Simulation summary

Formula & Case & Method & Remark & E$_t$ − E$_v$ (+2/+1), a-Al$_2$O$_3$ [eV] \\
\hline
a-Al$_2$O$_3$/a-SiO$_2$ interface with a nearby oxygen vacancy & z = 4.4 Å into a-Al$_2$O$_3$ (z = 0 at interface 1), bonding neighbors: 3 Al & HISS & one site in one model; a metastable level in HSE06; includes a wider rearrangement of the stack; not converged with the cell's size; a lower structure may be missing; the same calculation in HSE06 missed its lab check & 4.52 \\